Simulation summary

When P-62m TaN(10-10) on Fm-3m Ag(111) is calculated with r2SCAN+rVV10, the minimum atom–atom distance between film and substrate is 2.39 angstrom.
When cubic copper(I) bromide (100)/cubic zinc chromite (100) is calculated with r2SCAN+rVV10, the minimum atom–atom distance between film and substrate is 1.90 angstrom and the potential step due to the interface dipole is -0.537 eV.